First-principles data

compound & case & theory & remark & stable charge state q at E$_{F}$ = E$_{V}$ (amorphous La$_{2}$O$_{3}$) [e] & thermodynamically stable charge state for E$_{F}$ at the a-La$_{2}$O$_{3}$ CBM [e] \\
\hline
oxygen vacancy (V_O) close to the interface between amorphous La$_{2}$O$_{3}$ and amorphous HfO$_{2}$ & 2.3 Å into the amorphous HfO2 from interface 1, at a site bonded to 3 Hf & TASK & one site in one model; shallow levels aren't counted; a lower structure may be missing & 2 & 0.00 \\